DFT results

Calculations on ZrGe2O6 (P-31m) with r2SCAN with spin–orbit coupling yield a spin-orbit-induced spin splitting in the valence band of 0.00 meV, a valence-band spin-splitting coefficient α of 0.00 eV Å, a magnitude of the conduction-band spin splitting of 0.00 meV and a linear spin-splitting coefficient of the conduction band of 0.00 eV Å.